[scalar-relativistic r2SCAN] an isolated pair of neutral Ge and La atoms, lowest electronic state found, spin-unrestricted: net number of unpaired spins (1.3 Å apart) = 1, net number of unpaired spins (1.4 Å apart) = 1, net number of unpaired spins (1.5 Å apart) = 1, net number of unpaired spins (1.6 Å apart) = 1, net number of unpaired spins (1.8 Å apart) = 1, net number of unpaired spins (2 Å apart) = 1
[binary-encounter-Bethe (BEB) theory on Hartree-Fock orbitals with an ωB97M-V threshold] gaseous Sr(C5Me5)2, name: bis(pentamethylcyclopentadienyl)strontium (remark: not checked against measurements): electron-impact ionization rate coefficient (Maxwellian electrons, kT = 2 eV) = 3.5e-15 m³/s, electron-impact ionization rate coefficient (Maxwellian electrons, kT = 3 eV) = 1.8e-14 m³/s, electron-impact ionization rate coefficient (Maxwellian electrons, kT = 5 eV) = 8.7e-14 m³/s, electron-impact ionization rate coefficient (Maxwellian electrons, kT = 10 eV) = 3.9e-13 m³/s
[rev-vdW-DF2//r2SCAN+rVV10] initially clean Ni(111) after adsorption of 6.4 S atoms per nm², in-plane supercell area: 0.62 nm2 (remark: its electronic state is in doubt; r2SCAN+rVV10 missed its lab check on level shifts): work function = 5.47 eV, change in work function from the unmodified surface = 0.13 eV
[r2SCAN+rVV10//rev-vdW-DF2] the reaction SiHF3* → SiF3* + H* on Co/Si-terminated CoSi(100) (remark: not checked against measurements; the slab's lower magnetic state isn't used): reaction energy (each species adsorbed separately) = 0.07 eV
[PBE0-D3(BJ)] gaseous [HfEt4]2: dipole moment = 3.03 D, HOMO energy = -6.45 eV, calculated HOMO-LUMO gap = 5.26 eV, zero-point energy = 1341.0 kJ/mol, standard entropy at 298 K = 846 J/(mol K), harmonic wavenumber of the strongest infrared band = 3020 cm-1
[r2SCAN+rVV10] Hf0.5Zr0.5O2 (polar orthorhombic Pca2₁) doped with Ba on 3.12% of the cation sublattice and charge-balanced by vacancies on 1.56% of O sites, ε_biax = -2%, (111) film, one Zr16Hf15BaO63 SQS, monodomain, axes: 1 long, 3 along P (P = 0 in fluorite) (remark: not checked against measurements): elastic constant C11 = 417 GPa, elastic constant C22 = 374 GPa, elastic constant C33 = 361 GPa, elastic constant C23 = 122 GPa, elastic constant C13 = 129 GPa, elastic constant C12 = 166 GPa
[PBE0-D3(BJ)/SMD//B3LYP-D4] Si–O bond-breaking step in the wet etching of SiO2 (modeled by the Si(OH)F2-OSiH3 cluster) by CH3COOH(aq), 3 additional explicit water molecules, 1 M etchant, associative mechanism (remark: this method missed its lab check): Gibbs energy barrier at 25 °C (largest rise from the reactants or any minimum reached first) = 78.1 kJ/mol, log10 of the Eyring rate per bond in s⁻¹ (25 °C, 1 mol/L of etchant) = -0.9
[DFT (r2SCAN)] Cu [Fm-3m], N-O pair (interstitial N and interstitial O), 108-site supercell, 2.67 Å apart, sharing 2 host neighbours, N beside 6 Cu, O beside 6 Cu (remark: not checked against measurements): binding energy (positive if they attract) = 0.049 eV
[PBE0-D3(BJ)//ωB97X-D3(BJ)] gas-phase dissociative electron attachment e⁻ + TiCl(OMe)3 → TiCl(OMe)2 + OCH3⁻ (remark: not checked against measurements): thermochemical threshold energy at 0 K = 2.45 eV
[hybrid DFT (HSE06)] H interstitial in an amorphous Ga-Zn mixed oxide (Ga:Zn = 1:1 by moles of metal), mean over 6 sites with 2 Ga around the hydroxyl's O, Fermi level at the conduction band minimum, against ½H2 (remark: a learned potential made the glass; not checked against measurements): formation energy (charge +1) = -0.13 eV
[ωB97M-V//r2SCAN+rVV10] methylated a-SiO2 slab modeling SiOCH, bearing 2.8 Si-CH3 groups and 1.4 OH groups per nm², reaction O-H* + AlCl3 → O-AlCl2* + HCl at a full inhibitor layer of (dimethylamino)trimethylsilane (bound by SiMe3(NMe2) + H* → SiC3H9* + C2H7N; 0.7 per nm²), 1.45 nm² periodic slab model (remark: not checked against measurements; from a constrained structure, not a true saddle; one patch of a glass that a learned potential made; the slab may have a lower form): transition-state energy (relative to the separated reactants) = 0.66 eV, activation barrier (from the adsorbed state) = 1.92 eV, shift of the transition-state energy by the inhibitor (inhibited less uninhibited surface, each at its best site) = 1.23 eV
[DFT-PBEsol] elemental ruthenium [#194], triangular Ru islands of 10 atoms on the (0001) surface, no reconstruction, monatomic height, on regular lattice sites, (6×6) surface cell, bounded by A-type (square microfacet) and B-type (triangular microfacet) steps, respectively (remark: not checked against measurements; includes the corners and the periodic images): energy of the A-step island minus the B-step island's = 1246 meV, energy of the A-step island minus the B-step island's (per atomic spacing of perimeter) = 92.9 meV
[B2GP-PLYP-D3(BJ)//ωB97X-D3(BJ)] the gas-phase dissociative ionization e⁻ + ZnCl2(OMe2) → ZnCl2 + Me2O⁺ + 2 e⁻ (remark: not checked against measurements): thermochemical threshold energy at 0 K = 10.60 eV
[r2SCAN+rVV10//rev-vdW-DF2] dissociation of adsorbed P2 into 2 adsorbed P atoms on Ir(111) (remark: the same calculation in rev-vdW-DF2 missed its lab check): activation barrier from the adsorbed reactant = 0.06 eV
[scalar-relativistic r2SCAN] two-atom system of uncharged Kr and Tl in free space, lowest-energy spin-unrestricted solution found: net number of unpaired spins (2.4 Å apart) = 1, net number of unpaired spins (2.6 Å apart) = 1, net number of unpaired spins (2.8 Å apart) = 1, net number of unpaired spins (3 Å apart) = 1, net number of unpaired spins (3.25 Å apart) = 1, net number of unpaired spins (3.5 Å apart) = 1
[DFT (r2SCAN)] α-titanium, vanadium on a lattice site (remark: the same calculation in PBEsol missed its lab check): isotropic principal value of the elastic dipole (positive if it expands the crystal) = -1.5 eV